Simulation summary

The (100) surface of CdSnO2 in P21/m (11.9 Å film) was studied in DFT (PBEsol), where its IP equals 4.5 eV.